Calculated properties

Calculations on Os on Ga's site in wurtzite GaN (space group P63mc) (charge +3, spin 1, about C3v symmetry, nucleus: Ga with 4 N at 1.93 to 2.00 Å, 5.18 Å from the atom with the most spin) with PBEsol on HSE06 geometries yield an e²qQ/h for ⁶⁹Ga of 16.3 MHz and a net unpaired spin inside the atomic Voronoi polyhedron of 0.000 electrons.
With r2SCAN on HSE06 geometries, we obtain for C at the O position complexed with S at the O position in beta-Ga$_2$O$_3$ (space group C2/m, No. 12) (charge +1, spin 1/2, on the O site with 3 Ga at a mean 1.91 Å and the O site with 3 Ga at a mean 1.91 Å, about C1 symmetry, nucleus: Ga with 5 O at 1.92 to 2.02 Å, 2.64 Å from the atom with the most spin) (remark: this charge is never the stable one) an e²qQ/h for ⁶⁹Ga of 31.9 MHz and a net unpaired spin inside the atomic Voronoi polyhedron of 0.026 electrons.